When a single interstitial Ni atom in a-Ni55W45 (initially placed in the largest voids and relaxed, averaged over sites) is calculated with DFT (r2SCAN) (remark: not checked against measurements; a learned potential made the glass; a lower path may be missing), the solution energy at the easiest hop's saddle (against bulk Ni) is 1.84 eV.

We ran DFT (r2SCAN) on a single interstitial Sn atom in a-Ni55W45 (initially placed in the largest voids and relaxed, averaged over sites) (remark: not checked against measurements; a learned potential made the glass; other atoms move most in some hops) and found that its solution energy at the easiest hop's saddle (against bulk Sn) is 2.63 eV.

When an extra V atom in amorphous Ti47N33O20 (relaxed from the largest voids, mean over sites) is calculated with RPBE on r²SCAN geometries (remark: the same calculation in r2SCAN missed its lab check; a learned potential made the glass; an estimate, as the glass settled further at some sites; single hops understate the barrier to diffusion), the solution energy at the easiest hop's saddle (against bulk V) is 1.74 eV.

When a single interstitial Re atom in a-TaN (initially placed in the largest voids and relaxed, averaged over sites) is calculated with DFT (r2SCAN) (remark: this method missed its lab check; a learned potential made the glass; the glass settled further at some sites; an estimate, as the glass settled further at some sites; single hops understate the barrier to diffusion), the solution energy at the easiest hop's saddle (against bulk Re) is 3.52 eV.

When an extra Si atom in amorphous Ru50Zr50 (relaxed from the largest voids, mean over sites) is calculated with PBEsol on r²SCAN geometries (remark: not checked against measurements; a learned potential made the glass; some hops don't start from their lowest state), the solution energy at the easiest hop's saddle (against bulk Si) is -0.34 eV.

We ran PBEsol on r²SCAN geometries on an extra Sn atom in amorphous Ta50C25N25 (relaxed from the largest voids, mean over sites) (remark: the same calculation in r2SCAN missed its lab check; a learned potential made the glass; other atoms move most in some hops; a lower path may be missing; an estimate, as the glass settled further at some sites; the glass settled further at some sites; single hops understate the barrier to diffusion) and found that its solution energy at the easiest hop's saddle (against bulk Sn) is 3.79 eV.

When an extra Hf atom in amorphous TiN (relaxed from the largest voids, mean over sites) is calculated with RPBE on r²SCAN geometries (remark: the same calculation in r2SCAN missed its lab check; a learned potential made the glass; an estimate, as the glass settled further at some sites; single hops understate the barrier to diffusion), the solution energy at the easiest hop's saddle (against bulk Hf) is 0.80 eV.

When a single interstitial Sn atom in a-Ru50Zr50 (initially placed in the largest voids and relaxed, averaged over sites) is calculated with DFT (r2SCAN) (remark: not checked against measurements; a learned potential made the glass; other atoms move most in some hops), the solution energy at the easiest hop's saddle (against bulk Sn) is 0.96 eV.

When a single interstitial Pd atom in a-Ti42Si8N50 (initially placed in the largest voids and relaxed, averaged over sites) is calculated with PBEsol on r²SCAN geometries (remark: the same calculation in r2SCAN missed its lab check; a learned potential made the glass; an estimate, as the glass settled further at some sites; the glass settled further at some sites; single hops understate the barrier to diffusion), the solution energy at the easiest hop's saddle (against bulk Pd) is 1.10 eV.